First-principles data

Within r²SCAN, a (111) slab of Ca5Ge2N6 [C2/c] is found to have a specific surface energy of 1.1 J/m^2. Within r²SCAN, bcc Mo is found to have an enthalpy of formation of 0.0 eV/atom. Within RPBE, a (11-1) slab of B2Pd5 [C2/c] is found to have a work function Φ of 4.7 eV. Cl at an interstitial site in N8Sc3Zr5 [R-3m] was studied in r²SCAN (remark: with one N atom pushed out of its site), where its ΔV_rel(Cl_i) equals 23.5 Å^3. Within r²SCAN, a (103) slab of ordered Mg0.875Zn0.125Ga2SiAs4 [I-42m] is found to have a specific surface energy of 0.8 J/m^2. Within r²SCAN, CdS2O7 [P21/c] is found to have an enthalpy of formation of -1.4 eV/atom. Bi8CoSi7O28 [P1] was studied in r²SCAN (remark: the magnetic order is undecided), where its magnetization M equals 0.1 μB/atom. Gd3Ni6Al2 [Im-3m] was studied in r²SCAN, where its enthalpy of formation equals -0.5 eV/atom. Within HSE06, ScInTe3 [R3m] is found to have a calculated direct band gap of 1.41 eV. rosiaite-type O6Sb2Sr was studied in r2SCAN+rVV10, where its bulk modulus B equals 106 GPa. Within an estimate of Ce³⁺'s light (r2SCAN+U ΔSCF and a learned potential's force constants, scaled to measurement), CaCO3 [P-1] is found to have an estimated photon energy of 5d → 4f emission from trivalent cerium of 3.40 eV. V3B2 [P4/mbm] (species: O2) was studied in r²SCAN, where its energy release (−ΔE) on reactive uptake of O2 equals 8.51 eV per molecule and its O2 uptake by weight in the first reaction step equals 11.0 %.